Calculated properties

According to DFT (r2SCAN), Ca4RhIn [F-43m] has a net magnetic moment of 0.00 μB per atom.